Calculated properties

[DFT (PBEsol)] SrGa5 in P6/mmm, no. 191: intrinsic resistivity at 300 K = 24.7 micro-ohm cm
[DFT (PBEsol)] MgHg2Zn3Te6 in P3m1, no. 156: bulk modulus K = 44 GPa
[hybrid DFT (HSE06)] Ba2AgO3 in Immm, no. 71: density of states within about 0.2 eV of the Fermi energy = 0.084 states/eV per atom, Hill shear modulus = 39.00 GPa, Hill-averaged Young's modulus = 101.3 GPa, polycrystalline Poisson's ratio ν (Hill average) = 0.299, polycrystalline P-wave velocity = 4.548 km/s, S-wave velocity of the polycrystalline material = 2.436 km/s
[DFT (PBEsol)] NbIr3 in Pm-3m, +0.75% biaxial strain in the (001) plane (remark: without LO-TO splitting): highest phonon wavenumber at q = 0 (without LO–TO splitting) = 168 cm⁻¹